Simulation summary

With r2SCAN+rVV10, we obtain for YCmCl6 [C2] a minimum yttrium–chlorine bond distance d_min of 2.64 Å and a dNN(Cm–Cl) of 2.71 Å.

With r2SCAN, we obtain for Mn7SrO12 [Im-3] a minimum manganese–oxygen bond distance d_min of 1.93 Å and a minimum strontium–oxygen bond distance d_min of 2.66 Å.

Calculations on CH6CdI3N3 [P21/c] with r2SCAN+rVV10 yield a minimum nitrogen–hydrogen bond distance d_min of 1.01 Å, a minimum carbon–nitrogen bond distance d_min of 1.33 Å, a minimum hydrogen–iodine bond distance d_min of 2.78 Å and a minimum cadmium–iodine bond distance d_min of 2.99 Å.

With r2SCAN+rVV10, we obtain for BiSiSe3 [R-3] a minimum silicon–selenium bond distance d_min of 2.29 Å and a minimum bismuth–selenium bond distance d_min of 2.97 Å.